Simulation summary

NaLa2TlSeS3 [Pm]; LDA (remark: doubtful: it includes the strain energy of another functional's geometry); energy of mixing from NaLa2TlSe4 and NaLa2TlS4 in the P2/m structure: 3.822 meV/atom